transition-state theory on optB88-vdW//r2SCAN+rVV10 (no better than guessing on published processes) gives the initial uptake of HfCl4 after the inhibitor (dimethylamino)trimethylsilane (100 Pa; a layer with a one-molecule gap in each cell wherever it stays) on Si0.5Ge0.5(100)-(2×1), with one H on each dimer atom versus amorphous SiO2 with 4.1 OH per nm² (p_precursor = 10 Pa) (remark: r2SCAN+rVV10 missed its lab check on sticking probabilities; first steps on ideal surfaces, not a film's selectivity; one patch of a glass that a learned potential made; the limits are for a further step that takes 1 s or no time; the slab has a lower form; this approach missed its lab check on selectivity; uptake on SiO2 may be too high) a lower bound on log10 S at 150 °C (S being the uptake rate on H-terminated SiGe divided by that on SiO2) of -13.6, a lower bound on log10 S at 250 °C (S being the uptake rate on H-terminated SiGe divided by that on SiO2) of -11.0, a high end of the range of log10 uptake rate ratios for H-capped SiGe over SiO2 at 150 °C of -10.6 and a high end of the range of log10 uptake rate ratios for H-capped SiGe over SiO2 at 250 °C of -8.7.